GeSi2C3 in #156 was studied in DFT (PBEsol), where its theoretical widest band gap in the vicinity of the Fermi level equals 1.820 eV and its theoretical energy gap between occupied and unoccupied states equals 1.820 eV.
Na3AgO in #221 was studied in BLYP+D3(BJ), where its volume per atom equals 18.0 A^3/atom.
The (100) surface plane of ordered Sn0.25Ge0.75 in #31 (hydrogen-terminated film, 8.4 Å thick) was studied in DFT (PBEsol), where its valence band maximum below the vacuum level equals 4.71 eV.
Within r2SCAN meta-GGA, the (010) surface plane of PdNiSi2 in #59 (4.9 Å thin film) is found to have a mean nearest-neighbour (NN) spacing of 2.354 Å, a distance between the top and bottom atomic planes of the slab of 3.211 Å and a closest atom–atom distance of 2.280 Å.
Ag6Pb6Au2BiSb in #38 was studied in DFT (PBEsol), where its density equals 11.41 g cm⁻³, its mean nearest-neighbour (NN) spacing equals 2.923 Å, its lattice parameter a equals 8.889 Å, its b lattice parameter equals 9.230 Å, its unit-cell parameter c equals 9.276 Å and its mean Sb–neighbor distance (6 nearest neighbors) equals 3.206 Å.
Within DFT (PBEsol), a substitutional indium impurity at the silicon site in SiGe2C in #115 (substitution level 1/8) is found to have a density of states N(E) averaged over approximately E_F ± 0.4 eV of 0.194 states/eV per atom.
Within DFT (PBE), a neutral Cl vacancy in AgCd2CCl in Pm (30-atom cell, from the pure elements) is found to have a defect formation enthalpy ΔH_f of 1.94 eV.
ordered Zr0.25Hf0.25Ti0.5O2 in #21 was studied in DFT (PBE), where its density equals 5.238 g cm⁻³, its mean nearest-neighbour (NN) spacing equals 1.998 Å, its lattice parameter a equals 5.537 Å, its b lattice parameter equals 10.21 Å, its unit-cell parameter c equals 5.537 Å and its mean Ti–neighbor distance (6 nearest neighbors) equals 1.992 Å.